First-principles data

- zirconium trichloride (space group P6_3/mcm, No. 193): r2SCAN+rVV10 DOS at the Fermi level 0.15 per eV per atom
- TlSc3N2 (space group P6_3/mmc, No. 194): r²SCAN N 2p PDOS per atom integrated over occupied states 4.2, N 2p-band center vs. EF (occupied states) -4.12 eV
- Li3YBi2S6 (space group C2/m, No. 12): r2SCAN shifted to the HSE06 gap + spin-orbit coupling refractive index approximately perpendicular to (001) at a wavelength of 589 nm 3.18, index of refraction at 589 nm along a principal axis tilted 3° from a 3.50, refractive index nb at 589 nm 3.52
- SrLa8Ir4 (space group C2/m, No. 12): r²SCAN average Bader volume per Sr atom 46.6 Å³, average Bader volume per La atom 33.6 Å³, average Bader volume per Ir atom 37.8 Å³